Simulation summary

[HSE06 hybrid DFT] A-La2O3, v_La, charge 0, spin 1/2, about C1 symmetry, nucleus: La with 8 O at 2.32 to 2.91 Å, 2.84 Å from the atom with the most spin (remark: a lower, rearranged state exists; the state is in doubt; the isotropic part lacks core polarization): smallest-magnitude principal value of the ¹³⁹La hyperfine tensor = -11.3 MHz, lanthanum-139 principal hyperfine constant A_2 (second largest in magnitude) = -16.3 MHz, principal ¹³⁹La hyperfine coupling of largest magnitude = -21.9 MHz